Q: What does DFT-LDA give for neutral antisite Cl on the Ge sublattice (Cl_Ge) in Y2GeCl2 in R-3m (35-atom cell, from the pure elements) (remark: doubtful: it includes the strain energy of another functional's geometry)?
A: The defect formation energy is -1.74 eV.

Task: estimate the HSE result for neutral antisite P on the Cu sublattice (P_Cu) in zirconium copper phosphide (Zr4CuP) in P4/mcc (24-atom cell, from the pure elements) (remark: doubtful: it includes the strain energy of another functional's geometry).
Answer: defect formation energy -3.79 eV

Task: estimate the r2SCAN+D3(BJ)+SOC result for a neutral V-on-Ta antisite (site 1 of 3) in Ta3V4Sn in P4/mmm (32-atom cell, from the pure elements).
Answer: defect formation energy 0.19 eV

Q: What does DFT-LDA give for a neutral vacant Rh site (Va_Rh) in intermetallic MgRh2Ga4 in P4_2/mnm (28-atom cell, from the pure elements) (remark: doubtful: it includes the strain energy of another functional's geometry)?
A: The defect formation energy is 2.17 eV.

Q: What does GGA-PBEsol give for a neutral vacant Sb site (Va_Sb) (site 2 of 6) in indium aluminum antimonide (InAl5Sb6) in Pm (24-atom cell, from the pure elements)?
A: The defect formation energy is 2.88 eV.

Q: What does SevenNet-l3i5 (machine-learned potential) give for neutral antisite P on the As sublattice (P_As) (site 2 of 5) in Ga8P3As5 in Cm (32-atom cell, from the pure elements)?
A: The defect formation energy is -0.14 eV.

Q: What does r²SCAN give for a neutral Cu-on-In antisite in CuInAl4O8 in F-43m (56-atom cell, from the pure elements)?
A: The defect formation energy is 1.20 eV.

Q: What does HSE give for a neutral Nb vacancy in TiNbGa6 in P4/mmm (32-atom cell, from the pure elements) (remark: doubtful: it includes the strain energy of another functional's geometry)?
A: The defect formation energy is 1.95 eV.

Q: What does r²SCAN give for a neutral Cu vacancy in Ag2CuPO4 in P1 (32-atom cell, from the pure elements)?
A: The defect formation energy is 0.73 eV.

Task: estimate the HSE result for a neutral Nb-on-Au antisite in Ta3Nb2Au in P4/mmm (24-atom cell, from the pure elements) (remark: doubtful: it includes the strain energy of another functional's geometry).
Answer: defect formation energy -0.14 eV

Q: What does PET-OMat-S (machine-learned potential) give for a neutral Pb-on-Na antisite in NaIrPb2O6 in R3 (40-atom cell, from the pure elements)?
A: The defect formation energy is 1.21 eV.

Q: What does GGA-PBEsol give for a neutral Sb-on-Ti antisite in Zr3Ti3NiSb2 in P31m (27-atom cell, from the pure elements)?
A: The defect formation energy is 0.07 eV.

Task: estimate the SCAN+rVV10 result for neutral B at an interstitial site (B_i) in barium copper tin antimonide (Ba2Cu4SnSb3) in P-4m2 (30-atom cell, from the pure elements) (remark: doubtful: it includes the strain energy of another functional's geometry).
Answer: defect formation energy 2.29 eV

Task: estimate the r²SCAN result for a neutral vacant Ga site (Va_Ga) in intermetallic ScAgGa in P31m (27-atom cell, from the pure elements).
Answer: defect formation energy 2.10 eV

Task: estimate the HSE result for a neutral vacant O site (Va_O) in antiperovskite La3InO (40-atom cell, from the pure elements) (remark: doubtful: it includes the strain energy of another functional's geometry).
Answer: defect formation energy 6.98 eV

Q: What does r²SCAN give for a neutral vacant Ir site (Va_Ir) (site 2 of 3) in strontium iridium germanide (Sr2Ir5Ge4) in Fmmm (33-atom cell, from the pure elements)?
A: The defect formation energy is 1.04 eV.

Task: estimate the r²SCAN result for a neutral vacant Zn site (Va_Zn) in iron zinc carbide (Fe3ZnC) in Pm-3m (35-atom cell, from the pure elements).
Answer: defect formation energy 1.83 eV

Q: What does GGA-PBEsol give for a neutral native Cs interstitial (Cs_i) in cesium rubidium hydride (CsRbH2) in P4/mmm (32-atom cell, from the pure elements)?
A: The defect formation energy is 4.47 eV.

Q: What does HSE give for neutral antisite Sb on the Sc sublattice (Sb_Sc) (11-fold site) in scandium iridium antimonide (Sc6IrSb2) in P31m (27-atom cell, from the pure elements) (remark: doubtful: it includes the strain energy of another functional's geometry)?
A: The defect formation energy is 0.38 eV.

Q: What does GGA-PBEsol give for neutral antisite Te on the I sublattice (Te_I) in Rb2TeBr4I2 in I4/m (36-atom cell, from the pure elements)?
A: The defect formation energy is 2.10 eV.

Q: What does DFT-LDA give for a neutral Ni-on-Sn antisite in UNi4Sn in F-43m (24-atom cell, from the pure elements) (remark: doubtful: it includes the strain energy of another functional's geometry)?
A: The defect formation energy is -1.02 eV.

Task: estimate the vdW-DF3-opt2 result for neutral antisite Si on the Hf sublattice (Si_Hf) in HfGeSi2O8 in Immm (48-atom cell, from the pure elements) (remark: doubtful: it includes the strain energy of another functional's geometry).
Answer: defect formation energy 1.58 eV

Q: What does SCAN+rVV10 give for neutral antisite Ni on the Zn sublattice (Ni_Zn) in intermetallic MgNi4Zn in F-43m (24-atom cell, from the pure elements) (remark: doubtful: it includes the strain energy of another functional's geometry)?
A: The defect formation energy is 0.87 eV.

Task: estimate the GGA-PBEsol result for a neutral vacant C site (Va_C) (next to 3 Hf and 3 Sc) in scandium hafnium tin carbide (Sc3HfSn2C2) in P3m1 (32-atom cell, from the pure elements).
Answer: defect formation energy 2.78 eV